Computed values

r2SCAN+rVV10 predicts that the reaction O-AlMeCl* + OH → O-AlCl(CH2)* + H2O (hydrogen abstraction by a radical; following O-H* + AlMe2Cl → O-AlMeCl* + CH4; the grafted Al is bonded to one O and one OH of the surface) on α-cristobalite SiO2(101) at a hydroxyl coverage of 4.9 nm⁻² (one OH per silanol Si) (simulation cell of area 1.63 nm²) has an ε_HOMO of the starting slab relative to the vacuum level of -7.32 eV, a lowest unoccupied eigenvalue of the slab prior to the step (E_vac = 0) of -1.82 eV, a highest occupied orbital energy E_HOMO of the reacted slab (vacuum level at zero, any gaseous product desorbed) of -6.10 eV and a post-reaction slab LUMO (vs. vacuum, any volatile product removed) of -2.96 eV.